First-principles data

According to r2SCAN, the complex formed by the nitrogen vacancy and gallium-site calcium in gallium nitride (overall spin moment 1 μB when the defect charge is +1, 0 μB when it is 0) (remark: such values missed their lab check) has a ħω_eff, charge state q = +1, along the +1/0 configuration coordinate of 19 meV, a reorganisation energy λ for q = 0, starting at the q = +1 equilibrium geometry of 0.88 eV, a Huang–Rhys factor for lattice relaxation after the charge-state change +1 → 0, evaluated in charge state 0 of 34, a ħω_eff, charge state q = 0, along the +1/0 configuration coordinate of 22 meV and an emission linewidth at 0 K for electron capture by the +1 charge state of 0.40 eV.

According to ωB97X-D3(BJ), gaseous AlMe3(CO)⁺ (doublet, cation of: carbonyltrimethylaluminium) has a Hirshfeld atomic charge of Al of 0.58 e, a lowest net Hirshfeld charge of an individual CH₃ ligand of -0.08 e, a most positive net charge on a single CH3 ligand from Hirshfeld population analysis of 0.27 e, a Hirshfeld charge of the carbonyl ligand of 0.29 e, a Hirshfeld Nα − Nβ for the Al atom of 0.13 and a lowest Hirshfeld spin population among the CH3 ligands of 0.06.

At the r2SCAN level, a vacancy of Ga next to interstitial H in InGaZnO4 (P2/m) (Ga and Zn ordered in rows, charge -2, Cs symmetry, local vibrational mode: the 3rd highest of 3, a bend or wag of H across its bond to O) shows a mode frequency (harmonic) of 820 cm-1 and a harmonic LVM frequency with one ¹⁶O located 0.98 Å from the defect H replaced by ¹⁸O of 816 cm-1.

According to r2SCAN, an O atom (bonded to 1 In, 1 Ga and 2 Zn; to 1 In, 1 Ga and 1 Zn without the defect; 2.71 Å from the defect) at an O vacancy holding one H (charge -1; as H on metal; the missing O was bonded to 1 In, 1 Ga and 2 Zn; nearest metals Ga at 1.9 Å, Zn at 2.0 Å, Zn at 2.3 Å, In at 2.9 Å and Zn at 3.5 Å) in amorphous mixed oxide of indium, gallium and zinc in the atomic proportions 1:3:6 (remark: not checked against measurements; a learned potential made the glass; it may ionize in a larger cell; metals trap two of the electrons, and in HSE06 such forms are almost never as stable as charge +1; without the cell's charged background, about 0.2 eV higher per unit of positive charge; with the core hole its sign may differ) has an O 1s binding energy shift in the initial-state approximation, relative to the O mean in the pristine film of 0.07 eV and a change in the atom's initial-state O 1s binding energy on introducing the defect of 0.08 eV.

At the transition-state theory on rev-vdW-DF2//r²SCAN+rVV10 level, tetrakis(dimethylamido)molybdenum adsorbed on a full inhibitor layer of aniline (bound by aniline → C6H6N* + ½ H2; 2.6 per nm²), less one molecule per cell, on bare Mo(110) (1.54 nm² cell, gas at 10 Pa) (remark: not checked against measurements; its electronic state is in doubt; with estimated vibrations) shows a log10 of the equilibrium fractional coverage by the intact molecule at 250 °C, ignoring reactions of -7.5.

According to LAK ΔSCF on r²SCAN geometries, a Ga atom (with a share of the trapped electrons; neighbours O at 1.90, 1.90, 2.00 and 2.16 Å; nearest metal In at 2.65 Å; 3.3 Å from the defect) at interstitial H (charge -1; as a hydroxyl; nearest metals Ga at 2.5 Å, Ga at 2.5 Å, Ga at 2.5 Å, In at 2.5 Å and Ga at 3.1 Å) in amorphous indium-gallium oxide (1:1 In:Ga) (remark: not checked against measurements; a learned potential made the glass; metals trap two of the electrons, and in HSE06 such forms are almost never as stable as charge +1; includes a lasting rearrangement of the glass; without the cell's charged background, about 0.2 eV higher per unit of positive charge) has a Ga 2p XPS binding energy shift vs. the mean over Ga atoms in the defect-free film of -0.38 eV.

At the RPBE//r²SCAN+rVV10 level, hydroxylated monoclinic HfO2(001), with 7.6 bridging OH per nm², after replacing 7.6 OH per nm² by F (1.05 nm² surface cell) shows a shift of the vacuum level from the unmodified surface, relative to the potential deep in the slab of 0.84 eV.

At the vdW-DF2 level, atomic F adsorbed on bare tetragonal W2N(001), of the β-Mo2N type (θ = 0.68 nm⁻²) (remark: the same calculation in r2SCAN+rVV10 missed its lab check; may include a relaxation of the slab itself; the clean slab may have lower forms; the surface is metastable, as it has a lower form; a bond of the surface opens) shows an adsorption energy E_ads (negative = exothermic) of -5.38 eV and an adsorption energy relative to ½ F2 of -4.46 eV.

According to ωB97M-V//ωB97X-D3(BJ), the gas-phase ion-pair formation e⁻ + ZnH(NEt2) → Zn(NEt2)⁺ + H⁻ + e⁻ (remark: not checked against measurements) has a thermochemical threshold Eth(0 K) of 9.89 eV.

At the RPBE//r²SCAN+rVV10 level, the reaction Al* + 3 F* + 3 HCl(g) → Al vacancy + AlCl3(g) + 3 HF(g) at a top Al atom (originally bonded to 5 F) on AlF3 in amorphous form (1.39 nm² surface cell) (remark: r2SCAN+rVV10 missed its lab check on which materials etch; one site of one small amorphous model) shows a total reaction energy per atom removed of 3.05 eV.

According to LC-ωPBE-D3(BJ)/SMD//B3LYP-D4, the aqueous cleavage of the Ge-O bond of GeH(GeH3)2-OH (a cluster model of germanium) by F⁻ (3 further explicit waters, etchant at 1 mol/L, an alternative to the lowest path found, associative path) (remark: this method missed its lab check; rough, as a constrained structure stands in for a saddle) has a ΔG‡ at 25 °C (maximum rise in G from the reactants or any prior minimum) of 91.7 kJ mol⁻¹.

According to LAK ΔSCF on r²SCAN geometries, an Al atom (bonded to 4 O at 1.76 to 1.79 Å; 5.3 Å into the amorphous Al2O3 from the electrode's outer plane) in a stack of amorphous Al2O3 between W(110) electrodes (remark: atoms' shifts narrowly missed their lab check; one small model of the interface; the stack has a lower, rebuilt form; the shift's zero is unsure by a few tenths of an eV; the frozen core made Al's shifts 12% off in test molecules) has an Al 2p peak shift toward higher binding energy from the average position in a-Al2O3 at 3 to 5.5 Å from the metal surface of -0.04 eV.

At the transition-state theory on optB88-vdW//r²SCAN+rVV10 level, the reaction O-[C4H12NSi]* + WCl5 → O-WCl4* + [C4H12NSi]Cl at a full inhibitor layer of bis(dimethylamino)dimethylsilane (bound by SiMe2(NMe2)2 + H* → SiC4H12N* + C2H7N; 2.1 per nm²) on a-SiO2 with a surface OH coverage of 4.1 per nm² (in-plane cell area 1.45 nm², pressure of the gas 10 Pa) (remark: not checked against measurements; one patch of a glass that a learned potential made; the slab has a lower form; with estimated vibrations) shows a decadic logarithm of the rate coefficient in s⁻¹ for reaction out of the adsorbed state at 400 °C of -7.9.

According to RPBE on rescaled rev-vdW-DF2 geometries, Co in place of one Ru atom 4.2 Å below the Ru(0001) surface (remark: the same calculation in rev-vdW-DF2 missed its lab check on pure metals; a lower magnetic state may have been missed) has a substitutional formation energy referenced to ferromagnetic solid Co and to solid Ru of 0.35 eV.

At the LAK on r²SCAN geometries level, a Zn atom (bonded to 4 O; 2.93 Å from the defect) at interstitial H (charge -1; as H on metal; nearest metals Ga at 1.6 Å, Ga at 2.4 Å, Zn at 2.4 Å, Zn at 2.9 Å and In at 3.2 Å) in amorphous mixed oxide of indium, gallium and zinc in the atomic proportions 5:1:6 (remark: such values missed their lab check; a learned potential made the glass; usually not the lowest form at this charge) shows a ⁶⁷Zn C_Q of 29.9 MHz.

At the r²SCAN+rVV10 level, the etch step (*Si)2GeF2 + HF(g) + H2O(g) → (*Si)GeF3 + *SiH + H2O(g) (HF breaking the Ge-Si back bond, with H2O as the proton's relay; once the site has reacted with 1 HF) on H-terminated Si0.5Ge0.5(100)-(2×1) surface with one H per dimer atom (one Ge at the site coordinated before the step to F at 1.74 and 1.76 Å and Si at 2.39 and 2.39 Å, 1.22 nm² simulation cell) (remark: one random arrangement of the alloy) shows a Ge-F separation at the saddle point (bond formed in the reaction) of 1.78 angstrom, an O-H separation at the saddle point (bond formed in the reaction) of 0.97 angstrom, a Si-H separation at the saddle point (bond formed in the reaction) of 1.81 angstrom, a F-H separation at the saddle point (bond broken in the reaction) of 2.57 angstrom, an O-H separation at the saddle point (bond broken in the reaction) of 1.26 angstrom and a Ge-Si separation at the saddle point (bond broken in the reaction) of 2.84 angstrom.